DFT results

r²SCAN gives Nb substituting for Ti (next to 8 Rh and 4 Ti) in Ti3Rh2Au in P4/mmm (1 in 12) (remark: doubtful) a ΔE$_{sub}$ of 1.2 eV.
SevenNet-l3i5 (machine-learned potential) gives a Sn-for-In substitution (Sn$_{In}$) (site 2 of 3) in PtIn$_{5}$ in Fmmm (1-in-20 replacement) a ΔE$_{sub}$ of 0.1 eV.
HSE predicts that an Y-for-Ba substitution (Y$_{Ba}$) in BaCa$_{2}$Mg in C2/m (1-in-8 replacement) has a ΔE$_{sub}$ of 0.2 eV.
r²SCAN+rVV10 gives a Fe-for-Zn substitution (Fe$_{Zn}$) (site 2 of 3) in HgZn$_{3}$Se$_{2}$Te$_{2}$ in R3m (1-in-12 replacement) (remark: doubtful: it includes the strain energy of another functional's geometry) a ΔE$_{sub}$ of 1.3 eV.
GGA-PBEsol gives a Zn-for-Ag substitution (Zn$_{Ag}$) (next to 12 Ag) in PtAg$_{4}$ in R$\bar{3}$m (1-in-28 replacement) a ΔE$_{sub}$ of -0.1 eV.
GGA-PBEsol predicts that a Ge-for-C substitution (Ge$_{C}$) (site 1 of 5) in SiC in P3m1 (1-in-35 replacement) has a ΔE$_{sub}$ of 4.1 eV.
OFR2 gives Sn substituting for Ga (site 3 of 4) in Ga2AlAsSb2 in Pm (1 in 8) (remark: doubtful: it includes the strain energy of another functional's geometry) a ΔE$_{sub}$ of 1.0 eV.
HSE gives Sn substituting for Zr (6-fold site) in Zr3AlC2 MAX phase in P63/mmc (1 in 18) a ΔE$_{sub}$ of 6.2 eV.
HSE predicts that Mn substituting for V in C15 TaV2 in Fd-3m (1 in 16) has a ΔE$_{sub}$ of 0.5 eV.
HSE predicts that a Pb-for-In substitution (Pb$_{In}$) (11-fold site) in BaAu$_{4}$In$_{6}$ in P$\bar{6}$m2 (1-in-18 replacement) has a ΔE$_{sub}$ of 0.5 eV.
r²SCAN+rVV10 gives a Li-for-In substitution (Li$_{In}$) in beta-W-type Nb$_{3}$In (1-in-8 replacement) a ΔE$_{sub}$ of 2.1 eV.
GGA-PBEsol predicts that a Pb-for-P substitution (Pb$_{P}$) in ZrP$_{2}$S$_{6}$ in P4$_{2}$/m (1-in-8 replacement) has a ΔE$_{sub}$ of 2.6 eV.
GGA-PBEsol predicts that an Al-for-Zr substitution (Al$_{Zr}$) (site 1 of 2) in Zr$_{2}$WTi$_{2}$C$_{5}$ in R3m (1-in-8 replacement) has a ΔE$_{sub}$ of 3.1 eV.
r²SCAN predicts that a P-for-O substitution (P$_{O}$) (site 1 of 3) in Sr$_{2}$SnO$_{4}$ in P4$_{2}$/ncm (1-in-16 replacement) has a ΔE$_{sub}$ of 7.4 eV.
GGA-PBEsol gives a Pt-for-Fe substitution (Pt$_{Fe}$) in CsCl-type FeSi (1-in-16 replacement) a ΔE$_{sub}$ of 1.9 eV.
GGA-PBEsol gives Hf substituting for Nb in TaNbMo6 in P4/mmm (1 in 4) a ΔE$_{sub}$ of 0.2 eV.